{"compound": "Pt5AgP", "space_group": "No. 123", "method": "PET-OMat-S (machine-learned potential)", "bulk modulus [GPa]": 194}
{"compound": "Ba5Zn6", "space_group": "No. 187", "method": "hybrid DFT (HSE06)", "bulk modulus [GPa]": 21}
{"compound": "Hg4Zn2Se5Te", "space_group": "No. 156", "method": "Stillinger-Weber (force field)", "bulk modulus [GPa]": 56}
{"compound": "Hg3Mg3SSe5", "space_group": "No. 156", "method": "DFT (r2SCAN)", "bulk modulus [GPa]": 51}
{"compound": "Ba5Bi2OTe", "space_group": "No. 123", "method": "hybrid DFT (HSE06)", "bulk modulus [GPa]": 32}
{"compound": "CdMg5SSe5", "space_group": "No. 156", "method": "PET-MAD-S 1.6 (machine-learned potential)", "bulk modulus [GPa]": 49}
{"compound": "platinum disulfide", "space_group": "No. 186", "method": "r²SCAN+rVV10", "bulk modulus [GPa]": 51}
{"compound": "RuGe2", "space_group": "No. 140", "method": "DFT (PBEsol)", "bulk modulus [GPa]": 172}
{"compound": "VRe7", "space_group": "P4/mmm", "method": "DFT (r2SCAN)", "bulk modulus [GPa]": 363}
{"compound": "Zr4NbN4", "space_group": "I4/m", "method": "DFT (r2SCAN)", "bulk modulus [GPa]": 236}
{"compound": "Sc2Ti2BiSb", "space_group": "No. 107", "method": "hybrid DFT (HSE06)", "bulk modulus [GPa]": 93}
{"compound": "MgSc2Se2Te2", "space_group": "No. 5", "method": "DFT (r2SCAN)", "bulk modulus [GPa]": 22}
{"compound": "ZrSi3", "space_group": "No. 221", "method": "DFT (LDA)", "bulk modulus [GPa]": 126}
{"compound": "Pt2Au3", "space_group": "I4/mmm", "method": "MACE-MPA-0 (machine-learned potential)", "bulk modulus [GPa]": 167}
{"compound": "MnFe2Ge3", "space_group": "No. 65", "method": "PET-OMat-S (machine-learned potential)", "bulk modulus [GPa]": 136}
{"compound": "CuGeAsSe", "space_group": "No. 160", "method": "MACE-MPA-0 (machine-learned potential)", "bulk modulus [GPa]": 56}
{"compound": "Pb2LaTaO6", "space_group": "No. 148", "method": "hybrid DFT (HSE06)", "bulk modulus [GPa]": 95}
{"compound": "magnesium hexafluorostannate", "space_group": "No. 148", "method": "PBEsol+D3", "remark": "doubtful: it relaxed to a cell whose proportions differ from the given one's by over 8%", "bulk modulus [GPa]": 48}
{"compound": "CuMn2NbO6", "space_group": "No. 146", "method": "DFT (r2SCAN)", "bulk modulus [GPa]": 122}
{"compound": "HfPd8", "space_group": "No. 139", "method": "DFT (r2SCAN)", "bulk modulus [GPa]": 185}
{"compound": "AgCuZnSnTe4", "space_group": "No. 40", "method": "PET-OMAD-S (machine-learned potential)", "bulk modulus [GPa]": 46}
{"compound": "Ti4RuFe3", "space_group": "I4/mmm", "system": "I4/mmm order with 50% unlike pairs", "method": "PET-OMat-S (machine-learned potential)", "bulk modulus [GPa]": 183}
{"compound": "SrCaCuN", "space_group": "No. 63", "method": "SevenNet-l3i5 (machine-learned potential)", "bulk modulus [GPa]": 42}
{"compound": "PtSTe", "space_group": "F-43m", "method": "SevenNet-0 (machine-learned potential)", "bulk modulus [GPa]": 24}
{"compound": "ZrVFe3Co", "space_group": "No. 160", "method": "PET-OMat-S (machine-learned potential)", "bulk modulus [GPa]": 145}
{"compound": "Tl3ClBr2", "space_group": "P-3m1", "method": "SevenNet-l3i5 (machine-learned potential)", "bulk modulus [GPa]": 19}
{"compound": "wurtzite HgS", "space_group": "P63mc", "measured": "HgS (cinnabar): bulk modulus = 19.4 GPa (isothermal, powder XRD)", "method": "Stillinger-Weber (force field)", "bulk modulus [GPa]": 69}
{"compound": "VAu5Ag2", "space_group": "No. 139", "method": "DFT (PBEsol)", "bulk modulus [GPa]": 154}
{"compound": "La2GaTe", "space_group": "Cmcm", "method": "DFT (r2SCAN)", "bulk modulus [GPa]": 55}
{"compound": "CoPtPdNi", "space_group": "No. 10", "method": "MACE-MPA-0 (machine-learned potential)", "bulk modulus [GPa]": 201}
{"compound": "Mg3Zn4Si2", "space_group": "P-62m", "method": "DFT (r2SCAN)", "bulk modulus [GPa]": 75}
{"compound": "Sc3InAlN5", "space_group": "R3m", "method": "PET-MAD-S 1.6 (machine-learned potential)", "bulk modulus [GPa]": 209}